Calculated properties

PBEsol run on MgCdTe2 [I-42d], (110) facet, 6.9 Å film finished: calculated direct band gap = 1.965 eV
PBE run on Cs2HfCl6 [Fm-3m], (111) facet, 5.9 Å film finished: ionization potential = 6.84 eV
SevenNet-0 (machine-learned potential) run on Sc3Al2N5 [R-3m], zinc dopant on an aluminum site, 1 in 8 finished: substitution energy = 3.27 eV
PBEsol run on SrCaOsH6 [F-43m], (110) facet, 7.8 Å film finished: conduction band minimum below the vacuum level = 2.20 eV
PBEsol run on In2GaSb3 [P3m1], neutral Ga vacancy, 24-atom cell finished: mean radial displacement of the defect's first coordination shell (positive outward) = -0.347 Å, maximum host-atom displacement = 0.915 Å
r2SCAN+D3(BJ) run on Si2GeO6 [C222] (remark: doubtful: it includes the strain energy of another functional's geometry) finished: SiO2–GeO2 mixing energy (P6222 endmembers as reference) = 3.859 meV/atom
PET-OMat-S (machine-learned potential) run on SrB4S7 [Pmn2_1], potassium dopant on a strontium site, 1 in 4 finished: substitution energy = 2.29 eV
rVV10 run on GePtS2Se2 [P2/m], sheet, 1 layer finished: average distance from each atom to its closest neighbor = 2.471 Å, thickness excluding van der Waals radii = 2.920 Å, lattice parameter a = 3.618 Å, cell length b = 6.269 Å